rev-vdW-DF2 run on CH2CHCHCH2* dissociation to CH2CHCHCH* + H* at the (0001) surface of ruthenium finished: C–H distance in the transition state, breaking bond = 1.56 angstrom, ν_imag of the transition state (magnitude, slab frozen) = 826 cm⁻¹, q_Bader(ads) at the TS = -0.51 e, ZPE difference between transition state and initial state = -0.10 eV
rev-vdW-DF2 run on elementary step CH2C(C)CH2* + O* → CH2C(C)CH* + OH* on Mo(111) finished: C–H distance in the transition state, breaking bond = 1.45 angstrom, d(H–O) at the transition state for the incipient bond = 1.27 angstrom, ν_imag of the transition state (magnitude, slab frozen) = 1428 cm⁻¹, q_Bader(ads) at the TS = -2.39 e, ZPE difference between transition state and initial state = -0.12 eV
rev-vdW-DF2 run on the reaction CH2NC(CH3)NC* + O* → CHNC(CH3)NC* + OH* on Ir(111) finished: C–H distance in the transition state, breaking bond = 1.33 angstrom, d(H–O) at the transition state for the incipient bond = 1.28 angstrom, ν_imag of the transition state (magnitude, slab frozen) = 1417 cm⁻¹, q_Bader(ads) at the TS = -1.09 e, ZPE difference between transition state and initial state = -0.15 eV
rev-vdW-DF2 run on CH3C(CH)OH* dissociation to CH3C(C)OH* + H* at the (211) surface of rhodium finished: C–H distance in the transition state, breaking bond = 1.50 angstrom, ν_imag of the transition state (magnitude, slab frozen) = 715 cm⁻¹, q_Bader(ads) at the TS = -0.17 e, ZPE difference between transition state and initial state = -0.14 eV